DFT results

Ag$_3$NaS$_8$Sc$_4$ (space group R3m, rhombohedral) by r2SCAN -> bulk elastic modulus 67 GPa
rhombohedral KNbO3 (space group R3m) by r2SCAN -> bulk elastic modulus 124 GPa; vs measured: KNbO3 (orthorhombic, Amm2): bulk modulus 143 GPa (300 K, isothermal, Murnaghan fit up to 12 GPa, X-ray diffraction under pressure)